compound  symmetry  case  method  work function [eV]
hexagonal Zr5SiSb3  P6_3/mcm  (11-20)-oriented surface  r²SCAN+rVV10  3.95
trigonal RhPrI  P-3m1  (0001)-oriented surface  r²SCAN+rVV10  4.74
tetragonal Ni5SiB  P4/nbm  (211)-oriented surface, nonmagnetic calculation  r²SCAN  4.90
orthorhombic AgLa2N  Cmcm  (010)-oriented surface  r²SCAN  3.27
Pt2Mo-type Ni2Mo  Immm  (110)-oriented surface, nonmagnetic calculation  r²SCAN  4.95
tetragonal PbSi3  P-4m2  (111)-oriented surface  r²SCAN+rVV10  3.92
tetragonal Ni15Mn4Sb  P4/mmm  (001)-oriented surface  r²SCAN  4.47
hexagonal IrMn3Nb2  P6_3/mmc  (10-12)-oriented surface  r²SCAN  4.09
hexagonal In3Ni2Y3  P-62m  (10-10)-oriented surface, nonmagnetic calculation  r²SCAN  3.82
tetragonal Tc2Ge  I4/mmm  (001)-oriented surface  r²SCAN  4.82
rhombohedral SnAgTe2  R-3m  (10-17)-oriented surface  r²SCAN+rVV10  4.69
orthorhombic ZnNiY  Pnma  (101)-oriented surface, nonmagnetic calculation  r²SCAN  3.14
delta′-dititanium nitride  -  (100)-oriented surface  r²SCAN+rVV10  3.36
Ta5Nb3  P4/mmm  (104) surface  r²SCAN  4.73
cubic Cd2Hf4N  Fd-3m  (110)-oriented surface  r²SCAN+rVV10  3.71
Ta2Ni3  I4/mmm  (105) surface  r²SCAN  4.47
orthorhombic CoNbSi  Pnma  (012)-oriented surface, nonmagnetic calculation  r²SCAN  4.26
orthorhombic Ga2Zn3Ca3  Cmcm  (021)-oriented surface  r²SCAN  3.01
tetragonal Nb3Ge (triniobium germanide)  P4_2/n  (130)-oriented surface  r²SCAN  3.92
orthorhombic Zr4BiTe3  Pmmn  (001)-oriented surface  r²SCAN+D4  3.84
tetragonal In3Pd4Hf  I4/mmm  (100)-oriented surface  r²SCAN  4.48
rhombohedral CuMg2Li2  R-3m  (01-18)-oriented surface  DFT-LDA  3.47
trigonal V6CN2  P-31m  (10-10)-oriented surface  r²SCAN  3.61
monoclinic CuZr2As  P2_1/m  (011)-oriented surface  r²SCAN  3.50